Computed values

crystal, symmetry, system, method, remark, result
BaCuSn2(001) surface, "Cmcm, #63", slab thickness = 6.9 Å, MS-PBEl, doubtful: it includes the strain energy of another functional's geometry, specific surface energy 0.73 J/m2
Cu2GeS3, "Imm2, #44", -, HSEsol, -, electronic DOS in a window of about ±0.4 eV centered on the Fermi energy 0.018 states/eV per atom